isolated In adatom at a close-packed step edge of Au(100)
functional: r2SCAN+rVV10
dNN(Au) at the step foot: 2.81 Å
Bader charge at the step's foot: 0.67 e
Hirshfeld spin moment, absolute value, at the step's foot: 0.00 μB